Simulation summary

* the gas-phase reaction In(OiPr) → InH + Me2CO: transition-state theory on CCSD(T)//ωB97M-V (remark: not checked against measurements; the saddle lies below the separated products) log10 k∞ (s⁻¹) at 200 °C -1.0, log10 k∞ (s⁻¹) at 300 °C 1.5